Ni₁₂H [P3̄m1, trigonal]
functional: r²SCAN
net magnetic moment μ: 0.65 Bohr magnetons per atom

Al₃V₂TaB₃ [Cmcm, orthorhombic]
functional: PBE
net magnetic moment μ: 0.00 Bohr magnetons per atom

RaGe₂ [I4₁/amd, tetragonal]
functional: r²SCAN
net magnetic moment μ: 0.00 Bohr magnetons per atom

GaAl3 [R-3m]
functional: r²SCAN
net magnetic moment μ: 0.00 Bohr magnetons per atom

LuOHF₂ [Pnma, orthorhombic]
functional: r²SCAN
net magnetic moment μ: 0.00 Bohr magnetons per atom

Al₂MgSe₄ [P3m1, trigonal]
functional: HSE06
net magnetic moment μ: 0.00 Bohr magnetons per atom

AgAuS [Cmme]
functional: r²SCAN
net magnetic moment μ: 0.00 Bohr magnetons per atom

BiCaRb [Pnma, orthorhombic]
functional: r2SCAN+rVV10
net magnetic moment μ: 0.00 Bohr magnetons per atom

PtCs₃F [Cmcm, orthorhombic]
functional: r²SCAN
net magnetic moment μ: 0.00 Bohr magnetons per atom

W₃Ni₂K₈O₁₆ [C2, monoclinic]
functional: r2SCAN+U
remark: the magnetic order is undecided
net magnetic moment μ: 0.07 Bohr magnetons per atom

LuO₂H₂Cl [Pnma, orthorhombic]
functional: r2SCAN+D4
net magnetic moment μ: 0.00 Bohr magnetons per atom

GdLiSiS₄ [I4̄, tetragonal]
functional: r²SCAN
net magnetic moment μ: 0.00 Bohr magnetons per atom

BiLiK₂ [P6/mmm, hexagonal]
functional: r²SCAN
net magnetic moment μ: 0.00 Bohr magnetons per atom

Eu2SF2 [P-3m1]
functional: r²SCAN
remark: the magnetic order is undecided
net magnetic moment μ: 2.80 Bohr magnetons per atom

CrLaC₂ [P4/nmm, tetragonal]
functional: r²SCAN
net magnetic moment μ: 0.00 Bohr magnetons per atom

SnMgLiCs [Pmn2₁, orthorhombic]
functional: r²SCAN
net magnetic moment μ: 0.00 Bohr magnetons per atom

Pd₃NaH₆ [Cmmm, orthorhombic]
functional: r²SCAN
net magnetic moment μ: 0.00 Bohr magnetons per atom

VBaHO₂ [P4/mmm, tetragonal]
functional: r2SCAN+U+rVV10
net magnetic moment μ: 0.00 Bohr magnetons per atom

AlNbB₄ [P6/mmm, hexagonal]
functional: r²SCAN
net magnetic moment μ: 0.00 Bohr magnetons per atom

Pb₆PdBa [I4/m, tetragonal]
functional: r²SCAN
net magnetic moment μ: 0.00 Bohr magnetons per atom

Mn2PN3 [Cmc21]
functional: r2SCAN+rVV10
net magnetic moment μ: 0.00 Bohr magnetons per atom

TaGeSi [P3₂12, trigonal]
functional: r²SCAN
net magnetic moment μ: 0.00 Bohr magnetons per atom

Pt₂PaY [Pmn2₁, orthorhombic]
functional: r²SCAN
net magnetic moment μ: 0.00 Bohr magnetons per atom

Rb2AgO2 [Immm]
functional: r²SCAN
net magnetic moment μ: 0.00 Bohr magnetons per atom